Simulation summary

| Compound | Space group | System | Method | Remark | Result |
|---|---|---|---|---|---|
| Ti2CN | I4_1/amd, no. 141 | magnesium interstitial migration, atomically ordered alloy | DFT (r2SCAN) | not checked against measurements | activation energy for migration in the [100] direction 1.14 eV; 3D migration barrier 1.46 eV; solution energy at the highest saddle point, relative to bulk Mg 9.96 eV |
| Ti3SiC2 | P63/mmc | V migration by the interstitial mechanism | RPBE on r2SCAN geometries | not checked against measurements | migration barrier within the (001) plane 0.88 eV; solution energy at the highest saddle point, relative to bulk V 2.84 eV |
| Ta4N3 | I4/mmm, no. 139 | silicon interstitial migration, ordered-vacancy NaCl-type structure | RPBE on r2SCAN geometries | not checked against measurements; a lower path may be missing | migration barrier within the (001) plane 4.17 eV; upper bound on the migration barrier for three-dimensional diffusion 5.42 eV; solution energy at the highest saddle point, relative to bulk Si 7.80 eV |
| RuTi | Pm-3m | Ga migration by the vacancy mechanism, on Ti's site, paired with a vacancy of Ti | RPBE on r2SCAN geometries | not checked against measurements; an upper bound; activation energies built on it missed their lab check | 3D migration barrier 2.47 eV; highest saddle-point energy for solute jumps, relative to the most stable solute–vacancy pair 1.78 eV |
| Hf | P63/mmc | Mn migration by the interstitial mechanism | optB86b-vdW on r2SCAN geometries | not checked against measurements; activation energies built on it missed their lab check | activation energy for migration in the [001] direction 0.16 eV; 3D migration barrier 0.37 eV |
| diffusion of the interstitial O along the coincidence interface of NiAl(110) with O-terminated α-quartz SiO2(0001) | - | 15:8 lattice match, 30° rotation, strains of 2.9% and 0.8% in SiO2 | DFT-PBEsol | the same calculation in r2SCAN missed its lab check; an idealized interface; some host atoms leave their sites in the lowest form | energy barrier to migration along [001] 1.87 eV; energy barrier to migration along [1-10] 1.87 eV; lowest-direction migration energy relative to bulk 1.71 eV; migration barrier in the easiest direction minus the bulk's, plus the segregation energy -1.23 eV |
| zirconium boride (ZrB2) | P6/mmm, no. 191 | titanium diffusion by exchange with a vacancy, replacing zirconium, with a zirconium-site vacancy as its partner | PBEsol on r2SCAN geometries | not checked against measurements; activation energies built on it missed their lab check | migration barrier within the (001) plane 5.98 eV; upper bound on the migration barrier for three-dimensional diffusion 8.42 eV; highest saddle-point energy for solute jumps, relative to the most stable solute–vacancy pair 5.47 eV |
| Nb4N3 | I4/mmm, no. 139 | titanium interstitial migration | HSE06 on r2SCAN geometries | not checked against measurements; a hybrid on so coarse a k-mesh is unreliable in a metal | migration barrier within the (001) plane 1.95 eV |
| hafnium(IV) silicate (HfSiO4) | I4_1/amd, no. 141 | aluminum interstitial migration, path: the lowest for long-range travel, charge +1 | DFT (r2SCAN) | not checked against measurements | migration barrier 1.77 eV |
| zirconium disilicide (ZrSi2) | Cmcm, no. 63 | lanthanum diffusion by exchange with a vacancy, replacing Si, paired with a vacancy on the Si sublattice, axis lengths c < a < b | optB86b-vdW on r2SCAN geometries | not checked against measurements; activation energies built on it missed their lab check | activation energy for migration in the [100] direction 2.17 eV; upper-bound migration barrier for diffusion in the (010) plane 2.30 eV; upper bound on the migration barrier for three-dimensional diffusion 3.62 eV |
| Ru2Al3 | I4/mmm, no. 139 | titanium diffusion by exchange with a vacancy, replacing ruthenium, with a ruthenium-site vacancy as its partner | RPBE on r2SCAN geometries | not checked against measurements; a structure wasn't relaxed in its final electronic state; an upper bound; activation energies built on it missed their lab check | migration barrier within the (001) plane 2.86 eV; upper bound on the migration barrier for three-dimensional diffusion 7.55 eV; highest saddle-point energy for solute jumps, relative to the most stable solute–vacancy pair 1.69 eV |
| sinoite (disilicon dinitride oxide) | - | chlorine interstitial migration, path: the lowest for long-range travel along one line, charge +1 | DFT (r2SCAN) | not checked against measurements | migration barrier 0.76 eV; ΔVm (> 0 if the migration barrier rises under compression) -0.7 Å³; slope of migration energy vs. tensile biaxial strain in the (001) plane -43 meV/%; strain sensitivity of the diffusion (migration) barrier, ∂Em/∂ε, uniaxial stress along [100], tension positive 3 meV/% |
| trinickel silicide (Ni3Si) | Pm-3m, no. 221 | chromium diffusion by exchange with a vacancy, replacing nickel, with a nickel-site vacancy as its partner | RPBE on r2SCAN geometries | not checked against measurements; an upper bound; activation energies built on it missed their lab check | 3D migration barrier 0.84 eV; highest saddle-point energy for solute jumps, relative to the most stable solute–vacancy pair 0.67 eV |
| zircon-type ZrSiO4 | - | nitrogen interstitial migration, path: the lowest for long-range travel, charge +3 | hybrid DFT (HSE06) | not checked against measurements | migration barrier 2.66 eV; ΔVm (> 0 if the migration barrier rises under compression) 2.2 Å³; slope of migration energy vs. tensile biaxial strain in the (001) plane 16 meV/%; minimum strain derivative of the migration barrier over orientations, uniaxial stress along [100] (tensile strain positive) -25 meV/%; upper limit over orientations of the slope of hopping barrier versus tensile strain, uniaxial loading along [100] 40 meV/% |
| tungsten mononitride (WN) | Pm-3m, no. 221 | cadmium interstitial migration | RPBE on r2SCAN geometries | not checked against measurements | 3D migration barrier 4.56 eV; solution energy at the highest saddle point, relative to bulk Cd 9.38 eV; true interstitial energy above the ground-state configuration on a host lattice site 0.40 eV; interstitial migration energy Em along a path that never takes a substitutional site 4.16 eV |
| HfB2 | P6/mmm | Al migration by the interstitial mechanism | HSE06 on r2SCAN geometries | not checked against measurements; a hybrid on so coarse a k-mesh is unreliable in a metal | 3D migration barrier 4.52 eV |
| iridium monosilicide (IrSi) | Pnma, no. 62 | rhodium diffusion by exchange with a vacancy, Ir-substitutional, in a pair with V_Ir, axes chosen so that c > a > b | PBEsol on r2SCAN geometries | not checked against measurements; an upper bound; activation energies built on it missed their lab check | activation energy for migration in the [010] direction 2.92 eV; upper bound on the migration barrier for three-dimensional diffusion 3.11 eV; highest saddle-point energy for solute jumps, relative to the most stable solute–vacancy pair 2.75 eV |
| diffusion of the interstitial O along the Σ9 (221)[1-10] symmetric tilt grain boundary in CsCl-type RuAl | - | - | DFT (r2SCAN) | not checked against measurements | energy barrier to migration along [1-10] 1.90 eV; energy barrier to migration along [11-4] 2.43 eV; lowest-direction migration energy relative to bulk 0.30 eV; migration barrier in the easiest direction minus the bulk's, plus the segregation energy -0.99 eV |
| diffusion of the pair of substitutional Sn and a vacancy on Al sites along the Σ3 (112)[1-10] symmetric tilt grain boundary in CsCl-type IrAl | - | - | DFT-PBEsol | not checked against measurements | energy barrier to migration along [1-10] 2.96 eV; energy barrier to migration along [11-1] 3.51 eV; lowest-direction migration energy relative to bulk 0.50 eV; migration barrier in the easiest direction minus the bulk's, plus the segregation energy -0.42 eV |
| copper dialuminide (CuAl2) | I4/mcm, no. 140 | lanthanum diffusion by exchange with a vacancy, replacing aluminum, with an aluminum-site vacancy as its partner | optB86b-vdW on r2SCAN geometries | not checked against measurements; an upper bound; activation energies built on it missed their lab check | migration barrier within the (110) plane 2.05 eV; upper bound on the migration barrier for three-dimensional diffusion 2.23 eV; highest saddle-point energy for solute jumps, relative to the most stable solute–vacancy pair 1.69 eV |
| tantalum heminitride (Ta2N) | P-31m, no. 162 | antimony interstitial migration | optB86b-vdW on r2SCAN geometries | not checked against measurements | migration barrier within the (001) plane 1.18 eV; 3D migration barrier 2.76 eV; solution energy at the highest saddle point, relative to bulk Sb 9.94 eV |
| zinc-blende boron nitride | - | antimony interstitial migration, path: the lowest for long-range travel, charge -1 | DFT (r2SCAN) | not checked against measurements | migration barrier 5.69 eV |
| niobium(III) nitride (NbN) | P-6m2, no. 187 | gold diffusion by exchange with a vacancy, replacing nitrogen, with a nitrogen-site vacancy as its partner | RPBE on r2SCAN geometries | not checked against measurements; activation energies built on it missed their lab check | migration barrier within the (001) plane 3.20 eV; upper bound on the migration barrier for three-dimensional diffusion 3.83 eV; highest saddle-point energy for solute jumps, relative to the most stable solute–vacancy pair 1.34 eV |
| tungsten silicide (WSi2) | I4/mmm, no. 139 | palladium interstitial migration | RPBE on r2SCAN geometries | not checked against measurements | migration barrier within the (001) plane 3.13 eV; upper bound on the migration barrier for three-dimensional diffusion 3.58 eV |